DFT results

* Al2RhRu3Ti2 (Pmm2), neutral missing Ru atom (next to 2 Al and 6 Ti), 32-atom simulation cell: r2SCAN+rVV10 density of electronic states g(E) within roughly 0.4 eV on either side of the Fermi level 0.376 states/eV per atom
* Al3Nb12Ti (Pmmm): r2SCAN+D3(BJ) density of electronic states g(E) within roughly 0.4 eV on either side of the Fermi level 1.059 states/eV per atom
* Rh3CaO4 (Pm-3n), neutral missing O atom, 32-atom simulation cell: HISS (remark: doubtful: the average over energy may be far from the value at the Fermi level itself, and can even change the other way) density of electronic states g(E) within roughly 0.4 eV on either side of the Fermi level 0.411 states/eV per atom
* NbGe2 (P3212): hybrid DFT (HSE06) density of electronic states g(E) within roughly 0.4 eV on either side of the Fermi level 0.294 states/eV per atom
* o-MAX AlMo2TiC2, vanadium substituting for Mo, V doping level: 25%: DFT (r2SCAN) density of electronic states g(E) within roughly 0.4 eV on either side of the Fermi level 0.428 states/eV per atom
* Ga2Ta3Zr (Fmm2), Sn substituting for Ta (next to 4 Ga, 8 Ta and 3 Zr), substitution level 1/18: r2SCAN+SOC density of electronic states g(E) within roughly 0.4 eV on either side of the Fermi level 0.472 states/eV per atom
* CaIrO3 (Cmcm), In substituting for Ir, 1 in 6: hybrid DFT (HSE06) density of electronic states g(E) within roughly 0.4 eV on either side of the Fermi level 0.230 states/eV per atom
* Cu2NiCo (P2/m): DFT (r2SCAN) density of electronic states g(E) within roughly 0.4 eV on either side of the Fermi level 0.639 states/eV per atom, spin polarisation of the electronic states near the Fermi level -52.93 %, largest atomic spin magnetic moment 1.927 μB
* Zn3CuSc3Si2 (P31m), In substituting for Si, substitution level 1/6: r2SCAN+rVV10+SOC density of electronic states g(E) within roughly 0.4 eV on either side of the Fermi level 0.303 states/eV per atom
* FeAuZn (P4/nmm), Mo substituting for Fe, 1 in 8: DFT (r2SCAN) density of electronic states g(E) within roughly 0.4 eV on either side of the Fermi level 0.514 states/eV per atom, spin polarisation of the electronic states near the Fermi level -28.13 %, largest atomic spin magnetic moment 2.937 μB
* famatinite-type Cu3SbSe4, Ag substituting for Cu (site 1 of 2), substitution level 1/12: r2SCAN+SOC density of electronic states g(E) within roughly 0.4 eV on either side of the Fermi level 0.330 states/eV per atom
* Ba2IrBiO6 (P-1): rev-vdW-DF2 density of electronic states g(E) within roughly 0.4 eV on either side of the Fermi level 0.448 states/eV per atom, spin polarisation of the electronic states near the Fermi level -42.81 %, largest atomic spin magnetic moment 1.113 μB